Computed values

r2SCAN meta-GGA gives a random substitutional alloy of CuAl(S$_{1-x}$Se$_{x}$)$_{2}$ (x = 0.625) (I$\bar{4}$2d, tetragonal) an average volume per atom of 20.3 Å³/atom. r2SCAN meta-GGA predicts that the hexagonal CaAuAs (0001) surface (P6$_{3}$/mmc, hexagonal) (outermost layer half a plane of Ca, subsurface AuAs) has a direction-averaged surface stress (tensile positive) of -0.4 N/m. r2SCAN+U gives the tetragonal spinel zinc manganite (101) surface (outermost layer half a plane of Mn, subsurface Zn) a surface formation energy of 1.39 J/m2. r2SCAN meta-GGA gives the triclinic BaCa$_{2}$Ge$_{3}$O$_{9}$ (01$\bar{1}$) surface (P$\bar{1}$, triclinic) (outermost layer 2 O, subsurface CaO, from the bulk band edges) a CBM depth below vacuum of 2.93 eV. r2SCAN meta-GGA gives a defect pair of sulfur incorporated on the oxygen sublattice and a gallium-site vacancy in monoclinic gallium(III) oxide (remark: S_O–v_Ga(+5) may not be converged; S_O–v_Ga(+3) can rearrange into a lower defect; S_O–v_Ga can rearrange into a lower defect) a (+5/+3) level relative to the valence band maximum of 0.38 eV. r2SCAN+rVV10 gives monoclinic Sc$_{4}$Te$_{4}$Se (C2/m, monoclinic) an average volume per atom of 26.0 Å³/atom. PBE0 predicts that a defect pair of scandium incorporated on the magnesium sublattice and scandium incorporated on the magnesium sublattice in cubic magnesia (Fm$\bar{3}$m, cubic) has a (+2/+1) level relative to the valence band maximum of 5.51 eV and a (+1/0) level relative to the valence band maximum of 6.45 eV. r2SCAN with HSE06 band edges predicts that zirconium incorporated on the yttrium sublattice in monoclinic Y$_{3}$BiO$_{3}$ (C2/m, monoclinic) (Wyckoff position 4i (0.13, 0, 0.9), at the chemical potential limit that most favours the defect) (remark: further charges may be stable) has a defect formation energy ΔH$_{D}$,q (q = +1, E$_{F}$ = E$_{V}$) of 0.77 eV, a defect formation energy ΔH$_{D}$,q (q = 0, E$_{F}$ = E$_{V}$) of 0.90 eV, a defect formation energy ΔH$_{D}$,q (q = -1, E$_{F}$ = E$_{V}$) of 1.09 eV, a defect formation energy ΔH$_{D}$,q (q = -2, E$_{F}$ = E$_{V}$) of 1.46 eV and a defect formation energy ΔH$_{D}$,q (q = -3, E$_{F}$ = E$_{V}$) of 1.81 eV.